DFT results

compound	space group	functional	result
Tl5I4Br	Immm	r2SCAN+rVV10	formation energy relative to the convex hull 27 meV per atom; atomisation energy per atom 2.65 eV atom⁻¹; density 6.56 g/cm3; spin-orbit-corrected formation energy per atom -0.660 eV atom⁻¹
C6H10Cu2N20	P21/c	r2SCAN+rVV10	electron effective mass for density of states calculations 17 mₑ; electron effective density of states (Nc) at 300 K 1.7e+21 cm⁻³; separation between the lowest conduction band and the next one of the same spin 0.00 eV; effective mass of holes 1.8 mₑ; m*_DOS,h 4.5 mₑ; effective density of states for holes at T = 300 K 2.4e+20 cm⁻³